Simulation summary

Q: What does revTPSS give for a neutral calcium-on-thallium antisite in cubic TlCa3N (Pm-3m) (40-atom cell) (remark: doubtful)?
A: The average DOS within approximately ±0.4 eV of the Fermi level is 0.618 states/eV per atom.

Task: estimate the DFT (r2SCAN) result for rhombohedral HgBeS2(11-20) (R3m) (9.3 Å film).
Answer: EA 4.15 eV

Task: estimate the hybrid DFT (HSE06) result for tetragonal AgCoY2(110) (P4/mmm) (7.1 Å film).
Answer: spin polarization near the Fermi level 2.22 % and largest atomic spin magnetic moment 1.769 Bohr magnetons

Q: What does DFT (r2SCAN) give for a neutral Cu vacancy in Cu2ZnSiSSe3 (P1) (40-atom cell)?
A: The avg. 1NN radial relaxation around the defect (+ outward, − inward) is -0.095 Å and the largest displacement of a host atom is 0.133 Å.

Q: What does EAM (force field) give for hexagonal AgCu7 (P-6m2)?
A: The K_0 is 136 GPa.

Q: What does DFT (r2SCAN) give for rhombohedral VMgN2(11-20) (R-3m) (4.3 Å film)?
A: The EA is 3.67 eV.

Q: What does MS1 give for monoclinic NbAl2KO6 (C2/c)?
A: The calculated max. energy gap near E_F is 4.573 eV and the calculated occupied-unoccupied gap is 4.573 eV.

Task: estimate the DFT (r2SCAN) result for tetragonal CuNi5(101) (P4/mmm) (7.2 Å film).
Answer: average DOS within approximately ±0.2 eV of the Fermi level 0.968 states/eV per atom, spin polarization near the Fermi level -66.94 % and largest atomic spin magnetic moment 0.882 Bohr magnetons

Q: What does DFT-PBEsol give for Ge substituting for As in a sheet of AsP (1 in 24)?
A: The E_vac − E_F is 5.19 eV.

Q: What does hybrid DFT (HSE06) give for trigonal SnAl2Sr3O9 (P-3m1) (remark: doubtful: the average over energy may be far from the value at the Fermi level itself, and can even change the other way)?
A: The average DOS within approximately ±0.4 eV of the Fermi level is 0.430 states/eV per atom.

Q: What does M06-SX give for Zn4Sn3SiP8 (C2)?
A: The calculated bandgap is 2.06 eV.

Task: estimate the TASK result for a ruthenium dopant on an indium site in trigonal InSiTe3 (P-31m) (1 in 6) (remark: doubtful).
Answer: cell spin magnetic moment 0.500 Bohr magnetons and largest atomic spin magnetic moment 0.329 Bohr magnetons

Q: What does HISS+SOC give for cubic InPdPtSc(110) (F-43m) (6.9 Å film)?
A: The E_vac − E_F is 4.30 eV.

Task: estimate the DFT (r2SCAN) result for rhombohedral B4PAs2Sb (R3m).
Answer: volume 14.2 A^3/atom

Q: What does PBEsol+DMFT give for a germanium dopant on a gallium site in full-Heusler GaCo2Cr (1 in 8)?
A: The largest persistent d-electron local moment in the paramagnet is 2.574 Bohr magnetons and the maximum equal-time d-shell moment is 3.057 Bohr magnetons.

Q: What does hybrid DFT (HSE06) give for tetragonal NiPt2Mg (I4/mmm)?
A: The total magnetic moment per atom is 0.40 μ_B/atom.